Simulation summary

According to r2SCAN, UPd₂Si₂ (I4/mmm) has a partial DOS of U 6d states at EF per eV and U atom of 0.48, a partial DOS of U 5f states at EF per eV and U atom of 1.42, a partial DOS of Pd 4d states at EF per eV and Pd atom of 0.32 and a partial DOS of Si 3p states at EF per eV and Si atom of 0.27.
According to r2SCAN+rVV10, TlAgZrTeSeS (P21/m) has a partial DOS of Se 4p states at EF per eV and Se atom of 0.007 and a partial DOS of S 3p states at EF per eV and S atom of 0.014.
According to r2SCAN, La₂Zn₃In₅ (Ibam) has a partial DOS of La 5d states at EF per eV and La atom of 0.49, a partial DOS of La 4f states at EF per eV and La atom of 0.11, a partial DOS of Zn 3d states at EF per eV and Zn atom of 0.007, a partial DOS of In 5s states at EF per eV and In atom of 0.048 and a partial DOS of In 5p states at EF per eV and In atom of 0.19.
At the r2SCAN+rVV10 level, Ba6Pt2CuBr3 (C2/m) shows a partial DOS of Ba 5d states at EF per eV and Ba atom of 0.95, a partial DOS of Pt 5d states at EF per eV and Pt atom of 0.053, a partial DOS of Cu 3d states at EF per eV and Cu atom of 0.020 and a partial DOS of Br 4p states at EF per eV and Br atom of 0.084.